Formula, Symmetry, System, Theory, RPA-corrected oxygen vacancy formation energy [eV]
Ca2Zr3O8, C2/m, neutral O vacancy, r²SCAN with the RPA's correction, 7.09
NaHgAsO4, Cmcm, neutral oxygen vacancy, r²SCAN with the RPA's correction, 2.54
MnV2O4, I4_1/amd, neutral oxygen vacancy, r²SCAN with the RPA's correction, 5.45
sodium indate, R-3m, neutral oxygen vacancy, r²SCAN with the RPA's correction, 4.89
SZO, Pnma, neutral oxygen vacancy, r²SCAN with the RPA's correction, 7.22
K2NiF4-type Ba2ZrO4, -, neutral oxygen vacancy, r²SCAN with the RPA's correction, 6.81
orthorhombic perovskite calcium titanate, -, neutral oxygen vacancy, r²SCAN with the RPA's correction, 5.84
NiIrO4, Cmmm, neutral oxygen vacancy, r²SCAN with the RPA's correction, 2.44
HfB2O5, P2_1/c, neutral oxygen vacancy, r²SCAN with the RPA's correction, 6.63
scheelite-type calcium molybdate, I4_1/a, neutral oxygen vacancy, r²SCAN with the RPA's correction, 5.19
strontium orthostannate, Cmce, neutral oxygen vacancy, r²SCAN with the RPA's correction, 5.06
Sc2Ti2O7, C2/m, neutral oxygen vacancy, r²SCAN with the RPA's correction, 5.81